Computed values

[PET-OMAD-S (machine-learned potential)] Ta3TiW4 (P4/mmm): elastic stiffness coefficient c44 = 46.83 GPa, Poisson's ratio (Hill) = 0.397, longitudinal wave velocity of the polycrystalline aggregate = 4.084 km/s, isotropic aggregate V_S = 1.687 km/s, elastic Debye temperature θ_D = 224.2 K
[PBEsol] Al5N2P3 (R3m, No. 160): elastic stiffness coefficient c44 = 43.80 GPa, Poisson's ratio (Hill) = 0.294, hardness (Vickers, empirical estimate) = 7.675 GPa, longitudinal wave velocity of the polycrystalline aggregate = 8.125 km/s, isotropic aggregate V_S = 4.386 km/s, elastic Debye temperature θ_D = 577.5 K
[PBEsol] Ba6ZrSe8 (Fm-3m, No. 225): elastic stiffness coefficient c44 = 15.80 GPa, Poisson's ratio (Hill) = 0.262, longitudinal wave velocity of the polycrystalline aggregate = 3.719 km/s, isotropic aggregate V_S = 2.112 km/s, elastic Debye temperature θ_D = 212.9 K
[PET-MAD-S 1.6 (machine-learned potential)] HfTiSi (I4/mmm): elastic stiffness coefficient c44 = 74.25 GPa, Poisson's ratio (Hill) = 0.283